Within r2SCAN+rVV10, the (11-20) surface of Zn2TeS (space group P3m1) is found to have a surface energy of 0.30 J/m2.

Within HSE06 with spin-orbit coupling, Cu2CdGeTe2Se2 (space group C2, #5) is found to have an excess of the least direct gap over the band gap by HSE06 with spin-orbit coupling of 0.00 eV and a narrowing of HSE06's band gap by spin-orbit coupling of 0.13 eV.

Pu6TaO12 (space group R-3, #148) was studied in r2SCAN, where its density equals 10.94 g/cm³, its energy above competing phases equals -3 meV/atom, its cohesive energy equals 6.72 eV/atom and its states at Fermi level equals 0.72 per eV per atom.

Zr4Zn2O (space group Fd-3m, #227) was studied in r2SCAN, where its magnetic moment equals 0.00 μB/atom.

Fe2Pd5 (space group I4/mmm, #139) was studied in r2SCAN, where its mean surface energy of the equilibrium shape equals 1.655 J/m², its share of the equilibrium shape on its main form of face equals 45 %, its flatness of the equilibrium shape equals 1.19, its elongation of the equilibrium shape equals 1, its sphericity of the equilibrium shape equals 0.94 and its formation energy of a 5 nm particle equals 0.040 eV per atom.

Within HSE06, TbBiO2Cl2 (space group P4/nmm, #129) (remark: 4f levels left out) is found to have a calculated least direct gap of 4.64 eV and a calculated band gap with spin-orbit coupling of 3.51 eV.

Hf3InB2 (space group P63/mmc, #194) was studied in r2SCAN, where its formation energy equals -0.51 eV/atom.

Within r2SCAN, the (001) surface of Sc2Co2Al (space group Immm) (remark: on (001)) is found to have a barrier to splitting gaseous H2 in r2SCAN of 0 eV.

Within HSE06, X2-Sc2SiO5 (space group C2/c) is found to have a calculated band gap of 6.45 eV.

AgBi2S3Cl (space group P21/m, #11) was studied in HSE06, where its calculated least direct gap equals 1.96 eV and its calculated band gap with spin-orbit coupling equals 1.17 eV.

Within r2SCAN, Heusler ScPd2Al(211) (remark: perhaps lowered by a distortion) is found to have a surface energy of 1.58 J/m2.

Within r2SCAN+rVV10, CaCdSb2(301) (space group Pnma, #62) is found to have a surface energy of 0.62 J/m2.

An interstitial B atom in Ti2GeSi (space group P21/m, #11) was studied in r2SCAN, where its binding energy of one added B atom equals -1.36 eV, its volume that one added B atom takes up equals 7.6 Å³ and its change of the cell's net moment with one B atom added equals 0.00 μB.

In2Cr3O8 (space group C2/m) was studied in r2SCAN+rVV10, where its elongation of the equilibrium shape equals 1.062, its flatness of the equilibrium shape equals 1.01, its share of the equilibrium shape on its main form of face equals 31 %, its mean surface energy of the equilibrium shape equals 1.47 J/m², its formation energy of a 5 nm particle equals -2.055 eV per atom and its sphericity of the equilibrium shape equals 0.93.

Ti5Ir (space group Cmmm, #65) was studied in r2SCAN, where its formation energy equals -0.36 eV/atom.

Within HSEsol, Hg3Cd8SnS12 (space group P1, #1) is found to have a calculated band gap with spin-orbit coupling of 1.13 eV, a density of 5.50 g/cm³ and an energy above competing phases of 47 meV/atom.